First-principles data

At the HSEsol level, PtSb2Se5 [R-3m] shows a magnetic moment per atom of 0.00 μ_B/atom.
At the r2SCAN meta-GGA level, MnBe2 [#227] shows a D_calc of 4.30 g/cm3, an energy relative to competing phases of -119 meV atom⁻¹, a crystal binding energy relative to isolated atoms of 3.85 eV/atom and a DOS at the Fermi level of 0.19 per eV per atom. In the lab, MnBe2 (P63/mmc) shows a density of 4.494 g/cm³ (X-ray density).